Computed values

DFT-r2SCAN run on cubic Sc2O3, nitrogen substituting for oxygen complexed with a missing oxygen atom, charge +1, atom: Sc with 1 N at 1.99 Å and 4 O at 2.02 to 2.14 Å, 2.0 Å from the defect finished: ground-state q_Bader(Sc) = 1.93 e, shift in the QTAIM atomic charge of Sc from its value in the defect-free crystal = -0.14 e